SrMgYWO6 (Cm) by MACE-MPA-0 (machine-learned potential) -> lowest optical phonon at the zone centre (negative if imaginary) 99.69 cm⁻¹
Al1 Ga1 O8 Ta2 (Cm) by DD-r²SCANH+SOC -> theoretical smallest direct gap 7.301 eV
Mn2CoSn3 (Cmmm) by HSE06 -> volume 21 Å³ per atom
Au2 Rh1 Ta1 (P4/mmm) by MS-PBEl (remark: doubtful: it includes the strain energy of another functional's geometry) -> formation energy 0.0 eV per atom
Be1 Cd3 S3 Te1 (R3m) by PBEsol+D3 -> theoretical band gap 1.2 eV
Au1 Cl1 Cs4 I2 (P2/m) by PBEsol (remark: doubtful) -> electron effective mass 0.56 electron masses
BaIrZn3 (I4mm) by PET-OMAD-S (machine-learned potential) (remark: doubtful: it relaxed to a cell whose proportions differ from the given one's by over 8%) -> elastic constant C44 30.15 GPa, Poisson's ratio (Hill average) 0.328, longitudinal speed of sound in a polycrystal 3.281 km/s, transverse speed of sound in a polycrystal 1.660 km/s, elastic Debye temperature 202.7 K
Ti3W5 (Im-3m) by LDA -> density of states within about 0.2 eV of the Fermi level 1.210 states/eV per atom, shear modulus (Hill average) 63.35 GPa, Young's modulus (Hill average) 175.0 GPa, elastic constant C11 341.4 GPa, elastic constant C12 199.0 GPa, elastic constant C44 58.59 GPa
Au1 Ge1 In2 Sr1 (I4mm) by HSE06 -> theoretical band gap 0.0 eV
Ni1 V1 (P4/mmm) by LDA (remark: without LO-TO splitting) -> highest zone-center phonon 290 cm⁻¹
Ga3 In1 P3 Sb1 (P3m1), external pressure of 2 GPa by PBEsol -> lowest optical phonon at the zone centre (negative if imaginary) 39.65 cm⁻¹
D019 TiAl3 by vdW-DF3-opt2 -> formation energy -0.3 eV per atom; vs lab value: TiAl3 (I4/mmm): formation enthalpy -34 kcal/mol
Li2BaCaAs2 (P-3m1) by r2SCAN -> theoretical smallest direct gap 1.313 eV
YHBr2 (P63/mmc) by rVV10 -> electron effective mass 0.95 electron masses
Ba3 Si5 (P-62m), same cell size and shape as Sr3Si5 by mBEEF -> density of states within about 0.2 eV of the Fermi level 0.314 states/eV per atom
Al1 Ge1 Ni1 (F-43m) by HISS -> theoretical band gap 0.0 eV